Computed values

With HSE06 hybrid DFT, we obtain for RuNb3Ta (space group Cm) (remark: doubtful: it includes the strain energy of another functional's geometry) an energy of mixing from Nb4Ru and Ta4Ru in the R-3m structure of 19.07 meV/atom.

With HISS, we obtain for RuNb2Ta2 (space group C2/m) (remark: doubtful: it includes the strain energy of another functional's geometry) an energy of mixing from Nb4Ru and Ta4Ru in the R-3m structure of -67.25 meV/atom.